interstitial C at the asymmetric 33.6° grain boundary (-2 -13 5)/(-3 -3 2) (Σ33) in bcc Mo, site ranked 3 of 76 from the most stable by a learned potential, 0.72 solute atoms per nm²
functional: r2SCAN
minimum C-Mo distance: 2.06 Å
net atomic charge of the C solute from Bader analysis: -1.55 e
volume of the C solute's Voronoi cell: 10.0 Å3

a-InGaZnO₄ at a low density of 4.75 g/cm³, O atom (neighbours In at 2.01 Å (which has 5 O), In at 2.09 Å (6 O), In at 2.11 Å (6 O)), defect-free, quenched sample 6
functional: r²SCAN ΔSCF
remark: not checked against measurements; a learned potential made the glass
O 1s chemical shift in binding energy, referenced to the average of all O sites in the defect-free film: -0.14 eV